DFT results

With DFT-r2SCAN, we obtain for a neutral germanium vacancy in hexagonal ZrFe3Ge2 (space group P6_3/mmc) (36-atom cell, μ_i = μ_i(pure element)) a formation energy E_f of 1.9 eV.
With DFT-r2SCAN, we obtain for the (110) surface of Pt4PdNi5 (space group P4/mmm) (7.6 Å film) a work function Φ of 5.1 eV.
With HSEsol+SOC, we obtain for monoclinic Ca4La3YIr4Zn4 (space group C2) a computed VBM–CBM gap of 0.0 eV.
With DFT-PBEsol, we obtain for tetragonal TaNi2Al5 (space group I4/mmm) a softest optical mode frequency at q = 0 (negative if unstable) of 127.1 cm⁻¹.